Simulation summary

AMSET without the carriers' screening of phonons (r2SCAN's bands fitted to HSE06's, with spin-orbit coupling) run on cubic spinel AgIn5S8 in #216 finished: hole mobility at 900 K (AMSET) = 1 cm²/Vs, (S²σ)_max for hole doping (AMSET, T = 900 K) = 9.7 μW/(cm K²), S (AMSET, p = 10¹⁹ cm⁻³, T = 900 K) = 577 μV/K, p-type zT_max at 900 K for an assumed κ_lat = 0.73, AMSET hole mobility along the second-best axis at 900 K = 1 cm²/Vs, intrinsic hole–polar-phonon scattering rate at 900 K = 535.0 per ps
AMSET without the carriers' screening of phonons (r2SCAN's bands fitted to HSE06's, with spin-orbit coupling) run on Bi3ScS6 in R-3 finished: hole mobility at 900 K (AMSET) = 1 cm²/Vs, (S²σ)_max for hole doping (AMSET, T = 900 K) = 3.8 μW/(cm K²), S (AMSET, p = 10¹⁹ cm⁻³, T = 900 K) = 562 μV/K, p-type zT_max at 900 K for an assumed κ_lat = 0.31, AMSET hole mobility along the second-best axis at 900 K = 1 cm²/Vs, intrinsic hole–polar-phonon scattering rate at 900 K = 581.6 per ps